First-principles data

compound, method, remark, result
hexagonal NbSe2(0001)/rock-salt KH(100) interface, r²SCAN+rVV10 with HSE06 band edges, this method failed a lab check: a barrier's change between two metals on one substrate, n-type SBH 3.96 eV; p-type SBH 0.549 eV
hexagonal AlN(10-10)/cubic GeTe(100) interface, r²SCAN+rVV10, -, interface separation energy 1.21 J m-2; minimum interfacial distance 2.00 Å; interface dipole -0.635 eV